vdW-DF2 run on CoAg6 (R-3m) finished: net spin moment = 0.22 Bohr magnetons per atom